Calculated properties

1. Ta4NbW (space group C2/m): r2SCAN+D3(BJ) computed energy gap 0.0 eV
2. InAl2P2As (space group No. 8): DFT (r2SCAN) computed energy gap 1.8 eV